Calculated properties

With r2SCAN on r2SCAN+rVV10 geometries, we obtain for a surface O atom (bonded to 2 Hf; 0.2 Å below the adsorbate-free surface's top heavy atom) beside reacted SiCl4 (split into Cl3Si (on Hf and O) and Cl (on Hf)) on bare monoclinic HfO2(001) (coverage 0.95 per nm²) (remark: the surface is metastable, as it has a lower form; includes a rearrangement of the slab; other products may be lower) a ground-state Bader charge of O of -1.24 e and a QTAIM charge of O in the presence of the core hole, including the hole's charge of -0.74 e.

Calculations on the reaction O-Al(OH)(OiPr)* + H2O → O-Al(OH)2* + iPrOH (co-reactant's ligand exchange; following O-H* + AlMe2(OiPr) → O-AlMe(OiPr)* + CH4 and then O-AlMe(OiPr)* + H2O → O-Al(OH)(OiPr)* + CH4; the grafted Al is bonded to one O and one OH of the surface) on α-cristobalite SiO2(101) with 4.9 single silanols per nm² (1.63 nm² cell) with transition-state theory on HSE06-D3(BJ)//r2SCAN+rVV10 (remark: r2SCAN+rVV10 missed its lab check on barriers; the products lie above the transition state) yield a log10 of the rate constant (s⁻¹) for reaction from the adsorbed state at 100 °C of 9.6, a log10 of the rate constant (s⁻¹) for reaction from the adsorbed state at 200 °C of 10.3, a log10 of the rate constant (s⁻¹) for reaction from the adsorbed state at 300 °C of 10.7 and a log10 of the rate constant (s⁻¹) for reaction from the adsorbed state at 400 °C of 11.0.